{"compound": "HoInCl6", "space_group": "F222", "method": "r2SCAN+rVV10", "ρ [g/cm^3]": 3.64, "energy relative to competing phases [meV/atom]": 13}
{"compound": "Er2NiSn6", "space_group": "Cmmm", "method": "DFT (r2SCAN)", "ρ [g/cm^3]": 8.53, "energy relative to competing phases [meV/atom]": 84, "density of states at the Fermi level [per eV per atom]": 0.37}
{"compound": "AcBi2O4I", "space_group": "P4/mmm", "method": "r2SCAN+D4", "ρ [g/cm^3]": 8.66}
{"compound": "ScNi2Si2", "space_group": "I4/mmm", "method": "DFT (r2SCAN)", "ρ [g/cm^3]": 5.29, "energy relative to competing phases [meV/atom]": -47, "atomisation energy per atom [eV atom⁻¹]": 5.34, "density of states at the Fermi level [per eV per atom]": 0.68}